Computed values

rev-vdW-DF2//r2SCAN+rVV10 predicts that the reaction Si3H8(g) → SiH(SiH3)2* + H* (dissociative adsorption) at two neighbouring top atoms (bare Si and bare Si) on otherwise H-saturated Si(111) (1.15 nm² cell) (remark: not checked against measurements) has a pre-reaction adsorption energy, negative when bound of -0.66 eV and an energy of the product relative to the separated reactants of -2.74 eV.

HSE06-D3(BJ)//r2SCAN+rVV10 with a ωB97M-V cluster correction gives the reaction (O)2AlCl* + H2O → (O)2Al(OH)* + HCl (co-reactant's ligand exchange; following O-H* + AlCl3 → O-AlCl2* + HCl and then O-H* + O-AlCl2* → (O)2AlCl* + HCl; the grafted Al is bonded to two O and one OH of the surface) on amorphous SiO2 with 4.1 OH per nm² (1.45 nm² cell) (remark: not checked against measurements; includes a rearrangement of the surface; one patch of a glass that a learned potential made) a reactant Ead (negative for exothermic adsorption) of -1.32 eV.

rev-vdW-DF2//r2SCAN+rVV10 predicts that the etch step Cl2(g) → Cl (on a further Ge) + Cl (on the site's own Ge), with the surface's Ge-Ge and Ge-Ge parted, and Ge-H formed (the first reaction of Cl2 near the Ge-Ge chain bond of (*Ge)(*GeH)2GeH) on H-Ge(110) surface with each top Ge atom singly terminated (1.36 nm² cell) (remark: not checked against measurements) has an initial-state adsorption energy Ead (negative for binding) of -0.25 eV and an E(product) − E(separated reactants) of -1.40 eV.